[DFT-HSE06] tetragonal BaCl4Ga2 (P4/mmm, no. 123): calculated band gap E_g = 2.59 eV